Computed values

Zn₄PS₂Br (I4̄2m), (101) face
functional: DFT (r2SCAN)
remark: may be polar
surface energy: 0.62 J/m2